Calculated properties

| Compound | Symmetry | System | Method | Remark | Base-10 logarithm of the permeability in atoms per meter per second at 100 °C | Base-10 logarithm of the permeability in atoms per meter per second at 400 °C | Base-10 logarithm of the permeability in atoms per meter per second at 800 °C |
|---|---|---|---|---|---|---|---|
| Co (cobalt metal) | P63/mmc, hexagonal | interstitial P diffusion, FM, fastest principal direction, in-plane ((001)), p(P2) = 1 bar, ideal dilute limit, compound formation suppressed | r2SCAN + harmonic transition-state theory on rescaled RPBE geometries and vibrations | not checked against measurements; this functional tends to overestimate metals' moments | -3.1 | 6.4 | 10.9 |